Simulation summary

Calculations on a Zn atom (neighbours O at 1.88, 1.99 and 2.05 Å; H at 1.66 Å; nearest metal In at 3.01 Å; 1.66 Å from the defect) at an O vacancy holding one H (charge +1; as H on metal; the missing O was bonded to 3 In and 1 Zn; nearest metals Zn at 1.8 Å, In at 2.1 Å, In at 2.4 Å, In at 2.5 Å and Ga at 3.6 Å) in amorphous InGaZnO₄ with r2SCAN ΔSCF (remark: not checked against measurements; a learned potential made the glass; without the cell's charged background, about 0.2 eV higher per unit of positive charge) yield a Zn 2p core-level shift (CLS) from the mean Zn binding energy in the pristine film of 0.37 eV.